Computed values

With r²SCAN, we obtain for Ti$_{2}$W$_{7}$Fe (P4/mmm) a ρ of 15.42 g/cm³, an atomization energy per atom of 7.03 eV atom⁻¹ and a density of states at the Fermi level of 0.452 per eV per atom.
Calculations on BaFeGaO4 (Cmc21) with r²SCAN yield a formation energy of -2.30 eV atom⁻¹.
With r²SCAN, we obtain for SrRu$_{2}$SiBi$_{2}$ (Cm) an average volume per atom of 23.7 Å3/atom.
Calculations on the (11-20) surface of Y2Mn3Al (R-3m) with r²SCAN yield a surface formation energy of 1.46 J m-2.
Calculations on Sr$_{3}$CaMn$_{2}$W$_{2}$O$_{12}$ (P1) with r²SCAN+U yield a max. atomic moment of 4.19 μB, a saturation magnetization of 0.00 T and an energy advantage of parallel spin alignment over the best alternative arrangement of -9 meV per magnetic atom.
Calculations on Bi$_{2}$Mg$_{10}$Te$_{7}$ (C2) with HSE06 yield a calculated energy band gap of 2.21 eV.
Calculations on Ti$_{2}$MoFe$_{6}$ (P3m1) with r²SCAN yield a ρ of 7.38 g/cm³, a ΔE vs. competing phases of 63 meV atom⁻¹, an atomization energy per atom of 4.86 eV atom⁻¹ and a density of states at the Fermi level of 0.66 per eV per atom.
With r²SCAN+rVV10, we obtain for Rb$_{2}$PbAc$_{6}$SnTe$_{6}$ (Fm$\bar{3}$m) a modulus of rigidity (G) of 25 GPa and a Young's modulus of 64 GPa.
With r²SCAN+U, we obtain for LaMo$_{2}$O$_{6}$ (P2$_{1}$) a modulus of rigidity (G) of 46 GPa and a Young's modulus of 124 GPa.
Calculations on Rb3Y2(AsO4)3 (C2) with r²SCAN yield an average volume per atom of 15.7 Å3/atom.
With r²SCAN, we obtain for ZrNiCu$_{2}$ (Pmmn) a ρ of 8.26 g/cm³, a ΔE vs. competing phases of 27 meV atom⁻¹, an atomization energy per atom of 4.78 eV atom⁻¹ and a density of states at the Fermi level of 0.48 per eV per atom.
With r²SCAN+rVV10, we obtain for Ba$_{3}$Bi$_{2}$ (Pnma) a magnetic moment per atom of 0.00 Bohr magnetons per atom.
Calculations on CuSc3O5 (P-1) with r²SCAN yield an average volume per atom of 12.5 Å3/atom.
Calculations on ZnGaAlAs$_{2}$S (P3m1) with HSE06 yield a magnetic moment per atom of 0.00 Bohr magnetons per atom.
With r²SCAN, we obtain for Ca$_{2}$Cu$_{3}$ZnMn$_{2}$Se$_{8}$ (Cm) a calculated energy band gap of 0.00 eV.
With r²SCAN+U, we obtain for Sr$_{2}$Ni$_{2}$O$_{5}$ (Pbam) a ρ of 5.58 g/cm³, a ΔE vs. competing phases of 80 meV atom⁻¹ and a density of states at the Fermi level of 0.27 per eV per atom.
With r²SCAN+rVV10, we obtain for NbNi$_{3}$P$_{3}$ (Pnma) a formation energy of -0.61 eV atom⁻¹.
With r²SCAN, we obtain for Co$_{3}$Rh$_{2}$Pt (P6$_{3}$22) a modulus of rigidity (G) of 104 GPa and a Young's modulus of 273 GPa.
With r²SCAN, we obtain for MgNi$_{4}$Al$_{6}$SiO$_{16}$ (I$\bar{4}$2d) a formation energy of -2.65 eV atom⁻¹.
Calculations on Mn$_{3}$Br$_{8}$ (C2/c) with r²SCAN+U+rVV10 yield a magnetic moment per atom of 1.18 Bohr magnetons per atom.
With r²SCAN, we obtain for ZnBeAlSi$_{2}$BN$_{6}$ (P1) a magnetic moment per atom of 0.00 Bohr magnetons per atom.
With r²SCAN, we obtain for Bi$_{2}$TeO$_{6}$ (Cmce) an average volume per atom of 13.4 Å3/atom.
Calculations on C14 TiMn$_{2}$ with PBEsol with the coupling to phonons yield a linear specific heat coefficient of 16.33 mJ/(mol K²).
Calculations on the (110) surface of RaTl2GePo4 (P-421c) with r²SCAN yield an IP of 4.30 eV.